Calculated properties

Formula  Symmetry  Functional  Remark  Result
ordered InP0.2As0.8  R3m  PBE+D3(BJ)  -  V/N 28.3 Å3/atom
LiInSn2O6  Pmm2  GGA-PBE  doubtful  harmonic average of the effective mass of holes over crystal directions 4.665 m_0
gold monochloride  P42/ncm  rev-vdW-DF2  -  single-crystal elastic constant C33 19.79 GPa; single-crystal elastic constant C44 7.90 GPa; polycrystalline Poisson's ratio ν (Hill average) 0.338
CoAl7  Pmmm  GGA-PBE  -  V/N 15.1 Å3/atom